First-principles data

Task: estimate the PBE result for the (1 0 0) face of Rb<sub>2</sub>S<sub>3</sub> (rubidium trisulfide) (Cmc2<sub>1</sub>, orthorhombic) (film thickness 11.3 Å).
Answer: calculated lowest direct bandgap 1.371 eV

Q: What does PBE give for Si at the Ge position (SiGe) in Co2Si-type dinickel germanide (with 25% silicon)?
A: The average DOS within approximately ±0.4 eV of the Fermi level is 0.467 states/eV per atom.

In experiments on PdNiGe (P4/nmm), a = 3.595, c = 6.272 Å (PbFCl type, X-ray diffraction) and the density is 9.74 g/cm³ (PbFCl type, X-ray density, X-ray diffraction).
Q: What does PBEsol give for PdNiGe (P4/nmm)?
A: The length of lattice vector a is 3.586 Å, the lattice parameter c is 6.213 Å, the density is 9.883 g/cc, the average nearest-neighbor distance is 2.387 Å and the minimum atomic pair distance r<sub>min</sub> is 2.356 Å.

Task: estimate the EAM (force field) result for a MgAg<sub>3</sub>(1 0 0) slab (I4/mmm, tetragonal) (film thickness 8.1 Å).
Answer: surface energy σ 0.80 J/m2

Q: What does r2SCAN+D3(BJ) give for a sheet of tetradymite (Bi<sub>2</sub>Te<sub>2</sub>S) (R-3m, rhombohedral) (1-layer)?
A: The EA is 4.43 eV.

Q: What does PBEsol give for Cu at the Zn position (CuZn) (site 3 of 3) in MgHg<sub>2</sub>Zn<sub>3</sub>S<sub>6</sub> (Cm, monoclinic) (1/6 substitution) (remark: doubtful: it includes the strain energy of another functional's geometry)?
A: The substitutional energy is 1.76 eV.

Task: estimate the PBEsol result for hexagonal PtSn.
Answer: average DOS within approximately ±0.2 eV of the Fermi level 0.366 states/eV per atom and average v<sub>F</sub> 9.672 10⁵ m/s

Task: estimate the PW91 result for a Pt<sub>2</sub>Sn<sub>3</sub>(0001) slab (P6<sub>3</sub>/mmc, hexagonal) (film thickness 6.5 Å) (remark: doubtful: it includes the strain energy of another functional's geometry).
Answer: surface energy σ 0.67 J/m2